Calculated properties

- beta-silicon nitride, silicon-site sodium (Na_{Si}): DFT-r2SCAN (remark: the spin is unsure; this charge state isn't settled) on-site magnetic moment of Na in the 0 charge state, integrated over the PAW sphere 0.00 Bohr magnetons, on-site magnetic moment of Na in the -1 charge state, integrated over the PAW sphere 0.00 Bohr magnetons, on-site magnetic moment of Na in the -2 charge state, integrated over the PAW sphere 0.00 Bohr magnetons